With revPBE+D3, we obtain for Cl1 F6 Na3 Sn2 [#167] a formation energy per atom of -2.4 eV atom⁻¹.
With revTPSS, we obtain for B12 Ga3 I1 K3 S12 Sm1 [#182] a formation energy per atom of -0.8 eV atom⁻¹.
Calculations on Au1 Si3 Sr1 [#107] with HSE06, corrected for spin-orbit coupling yield a formation energy per atom of -0.4 eV atom⁻¹.
Calculations on rock-salt ScN with MS2 yield a formation energy per atom of -2.0 eV atom⁻¹. In experiments on it, the formation enthalpy is -75 kcal/mol, or -1.63 eV/atom (298 K).
Calculations on P2 S8 Zn3 [#118] with MS2 yield a formation energy per atom of -0.5 eV atom⁻¹.
Calculations on Al1 Sc2 [#194] with PBE0 yield a formation energy per atom of -0.4 eV atom⁻¹.
Calculations on beta-ThSi2 with revTPSS yield a formation energy per atom of -0.7 eV atom⁻¹. In experiments on it, the formation enthalpy is -174.1 kJ/mol (hexagonal, 298 K).
Calculations on B2 HoRh with RPBE yield a formation energy per atom of -0.9 eV atom⁻¹. As measured, it has a formation enthalpy of -174 kJ/mol (298 K, high temperature calorimetry).